Calculated properties

Formula  Space group  Method  N(EF) [per eV per atom]
Co2Y3  No. 58  r²SCAN  0.65
BiSn4In15  No. 123  r²SCAN  0.48
Cr2TeSe2  No. 71  r²SCAN  0.30
Pd3NiLa2As4  No. 115  r²SCAN  0.33
AuHf2P  No. 166  r²SCAN  0.36
PuPaNa2S4  No. 10  r²SCAN  0.32
Ag3RuBr6Cl2  C2/m  r2SCAN+rVV10  0.39
Ir4ScGe2  No. 136  r²SCAN  0.46